DFT results

LDA gives SnSi5C6 (P1) an energy of mixing from SiC and SnC in the Imm2 structure of 56.77 meV/atom.